| Crystal | Symmetry | Case | Method | Remark | Result |
|---|---|---|---|---|---|
| MoP2 | Cmc21 | Lu_Mo defect, on 1 of 12 sublattice sites | HSE06 | doubtful: it includes the strain energy of another functional's geometry | substitutional energy 1.0 eV |
| TiAl2Cl8 | C2/c | Nb_Ti defect, on 1 of 4 sublattice sites | HSE06+D3(BJ) | - | calculated widest band gap in the vicinity of the Fermi level 2.851 eV; calculated ε(lowest unoccupied) − ε(highest occupied) 2.851 eV; total magnetic moment per cell 9 Bohr magnetons; maximum local spin moment 2.177 Bohr magnetons |
| CuP4 | P21/c | - | PBEsol | - | formation energy -0.1 eV per atom |
| NiAu2Zn3 | P4/mmm | (110) surface, 8.5 Å film | HSE06 | - | work function 4.8 eV |
| D022 NbAl3 | I4/mmm | (100) surface, 3.8 Å film | TM | doubtful: it includes the strain energy of another functional's geometry | E_surf 2.4 J/m2 |
| D88 Zr5Si3 | - | Cd_Si defect, on 1 of 12 sublattice sites | HSE12s | - | average DOS within approximately ±0.4 eV of the Fermi level 0.412 states/eV per atom |
| Ba2AuP | R-3m | V_P (q = 0) defect, 28-atom cell, chemical potentials of the pure elements | LDA | doubtful: it includes the strain energy of another functional's geometry | formation enthalpy 1.7 eV |
| Y4Zr3O12 | P-1 | - | SevenNet-l3i5+D3(BJ) (machine-learned potential) | - | formation energy -3.6 eV per atom |
| Pt3Se4 | R-3m | neutral C interstitial, 28-atom cell, Se-rich | r2SCAN+rVV10 | - | formation enthalpy 4.1 eV |
| Au2AgSn | P4/mmm | V_Au (q = 0) defect, supercell of 32 atoms | r2SCAN+rVV10 | - | average DOS within approximately ±0.4 eV of the Fermi level 0.305 states/eV per atom |
| EuPd5 | Cmmm | - | PBEsol | - | V/N 18 Å3/atom |
| BaCu2Al3 | Cmcm | neutral Cu vacancy, 24-atom cell, from the pure elements | PET-OMat-S (machine-learned potential) | - | formation enthalpy 1.4 eV |
| Mg6MnGa2 (10-10) | P-62m | 13.9 Å thick film | vdW-DF-cx | not the ground state; doubtful: it includes the strain energy of another functional's geometry | E_surf 0.9 J/m2 |
| TaW3Se6Te2 | P3m1 | As substituting for Se (site 6 of 6), 1 in 18 | HSE06+D3(BJ) | - | substitutional energy 1.5 eV |
| Ag2ZnSiS4 | C2 | - | r2SCAN | - | V/N 21 Å3/atom |
| Hf3PtSe8 | C2/m | neutral Hf vacancy (site 1 of 2), 36-atom cell, from the pure elements | r2SCAN | doubtful: it includes the strain energy of another functional's geometry | formation enthalpy 6.9 eV |
| VPd2Cu | Fmmm | Mn_V defect, on 1 of 8 sublattice sites | PBEsol | - | average DOS within approximately ±0.4 eV of the Fermi level 0.765 states/eV per atom; degree of spin polarisation around E_F -1.52 %; total magnetic moment per cell 2.944 Bohr magnetons; maximum local spin moment 3.812 Bohr magnetons |
| CaV2O5 | P21/m | Se substituting for O (next to 3 V), 1 in 20 | DD-RSH-CAM | - | calculated widest band gap in the vicinity of the Fermi level 4.546 eV; calculated ε(lowest unoccupied) − ε(highest occupied) 4.546 eV; total magnetic moment per cell 0.000 Bohr magnetons; maximum local spin moment 0.822 Bohr magnetons |
| Pt2PdGe | Fmmm | Si_Ge defect, on 1 of 8 sublattice sites | PBEsol | - | substitutional energy -0.6 eV |
| ZnBr2 (110) | I-42d | 6.1 Å thick film | HSE06 | - | E_surf 0.2 J/m2 |
| Sr2AuAg3Al4 | P-4m2 | V_Al (q = 0) defect (site 1 of 3), 30-atom cell, chemical potentials of the pure elements | PBEsol | - | formation enthalpy 1.4 eV |
| Sc5Au4In (101) | P4/mmm | 6.6 Å thick film | r2SCAN+SOC | - | calculated band gap 0.0 eV |
| Ru2IrSi3 (101) | P4/mmm | 8.4 Å thick film | HSE06 | - | work function 4.5 eV |
| LaAu5 | P6/mmm | Sc substituting for La, 1 in 6 | PBEsol | - | average DOS within approximately ±0.4 eV of the Fermi level 0.515 states/eV per atom |
| Fe11CoNi4 | C2/m | - | HSE06 | - | average DOS within approximately ±0.4 eV of the Fermi level 0.298 states/eV per atom; degree of spin polarisation around E_F -29.43 %; maximum local spin moment 3.133 Bohr magnetons |
| GdFe2B2 | I4/mmm | (100) surface, 3.6 Å film | HSE06 | - | calculated band gap 0.0 eV |
| NiPd3Pt4Sn4 | Cm | - | PET-OMat-S (machine-learned potential) | - | θ_D from the mean sound velocity 222.9 K |
| ordered Cs0.5Na2.5Bi (11-20) | P3m1 | 8.2 Å thick film | PBEsol | - | E_surf 0.3 J/m2 |
| Rb2Ba3Cu2Sb2S10 | C2/m | Sb_S (q = 0) defect (next to 1 Cu and 1 S), supercell of 38 atoms | r2SCAN | - | average outward relaxation of the first-neighbor shell around the defect 0.130 Å; displacement d_max of the most displaced host atom 0.306 Å |
| InBN2 | I-42d | - | M08-SO | - | calculated widest band gap in the vicinity of the Fermi level 5.843 eV; calculated ε(lowest unoccupied) − ε(highest occupied) 5.843 eV |
| TiSnPtSe6 | P312 | - | rev-vdW-DF2 | - | V/N 24 Å3/atom |
| SnSe3 (100) | P21/m | 11.2 Å thick film | PBEsol | - | VBM depth below vacuum 4.7 eV |